| crystal | symmetry | system | theory | instantaneous local magnetic moment along one axis from DMFT on the frontier bands [μ_B] |
|---|---|---|---|---|
| α-Sr$_{2}$VO$_{4}$ | I4/mmm, #139 | u: 4.7, j: 0.48, bands: r2scan, kelvin: 600 | r²SCAN+DMFT on the frontier bands at 600 K with U = 4.7 eV and J = 0.48 eV | 1 |